DFT results

LiFeSn2O6 (R3, no. 146), magnetic configuration: parallel / GGA-PBEsol / magnetic moment 0.50 μ_B/atom
Pt5PdCo6 (Immm, no. 71) / GGA-PBEsol / unit-cell parameter a 3.752 Å / unit-cell edge length b 7.333 Å / lattice parameter c 11.26 Å / volumetric mass density 15.39 g cm⁻³ / mean distance to the closest neighbouring atom 2.618 Å / smallest first-neighbour distance of palladium 2.623 Å
BaMnP (P4/nmm, no. 129) / GGA-PBEsol / magnetic moment 0.50 μ_B/atom
Nb4Mn3Fe (Pmmm, no. 47), under biaxial strain of +1.6% in the (010) plane / r²SCAN / magnetic moment 0.14 μ_B/atom
CeGd2In3 (P4/mmm, no. 123) / PBEsol+U / magnetic moment 2.64 μ_B/atom
BN (F-43m), -1% biaxial strain in the (111) plane / GGA-PBEsol / static ε_r 6.8 [observed: unstrained BN (cubic, F-43m): static permittivity = 7.1 (300 K, IR reflectivity)]
Cu3TaS3Te (R3m, no. 160), [1-100] axis strained uniaxially by -2% / r²SCAN / mean atomic volume 21.8 A^3/atom
Sr2LaFe3O9 (P-3m1, no. 164), under biaxial strain of +0.5% in the (0001) plane / r²SCAN / magnetic moment 0.81 μ_B/atom
Mg2CdZnO4 (P3m1, no. 156), under biaxial strain of +1.2% in the (0001) plane / vdW-DF-cx / directional harmonic mean hole mass ⟨1/m_h*⟩⁻¹ 0.940 m0 / E_strain 1.641 meV/atom / average in-plane stress (tensile positive) 1.492 GPa
In7Zn5 (Pmm2, no. 25) / GGA-PBEsol (remark: doubtful) / DOS within ~0.4 eV of E_F 0.411 states/eV per atom
Ta5WV4 (P4/mmm, no. 123) / r²SCAN / volumetric mass density 13.45 g cm⁻³ / mean distance to the closest neighbouring atom 2.742 Å / unit-cell parameter a 3.176 Å / lattice parameter c 15.82 Å / average V-site bond length (8 nearest neighbors) 2.740 Å
La2Ni4RhB4 (Fmmm, no. 69) / MACE-MPA-0 (machine-learned potential) (remark: doubtful: it relaxed to a cell whose proportions differ from the given one's by over 8%) / bulk modulus 159 GPa